formula	space group	theory	remark	alloy formation enthalpy from the R-3 parent compounds RaSnF6 and RaSnCl6 [meV per atom]
RaSnCl3F3	P1	rev-vdW-DF2	doubtful: it includes the strain energy of another functional's geometry	36.75